Calculated properties

| formula | space group | theory | shear modulus [GPa] | Young's modulus [GPa] |
|---|---|---|---|---|
| EuScReH6 | F-43m | r2SCAN meta-GGA | 31 | 82 |
| NiGeS | Pca2_1 | r2SCAN+rVV10 | 88 | 216 |
| ErTi3Bi4 | Fmmm | DFT (PBE) | 47 | 117 |
| Zr2N | P42/mnm | r2SCAN meta-GGA | 71 | 190 |
| Tb3Nb2B10 | P6/mmm | DFT (PBE) | 196.4 | 448 |
| NbCoAl | Cmcm | r2SCAN meta-GGA | 95 | 240 |
| InTaS2 | P63/mmc | r2SCAN meta-GGA | 29 | 74 |
| KTaO2(TeO3) | C2/m | r2SCAN meta-GGA | 26.4 | 62 |
| Y6Se11 | C222 | r2SCAN meta-GGA | 44 | 112 |
| LiNd2OsO6 | P2_1/c | r2SCAN meta-GGA | 60 | 156 |
| ScRhGe | Pnma | r2SCAN meta-GGA | 66.5 | 173 |
| EuTaO2N | Pmma | r2SCAN meta-GGA | 110 | 280 |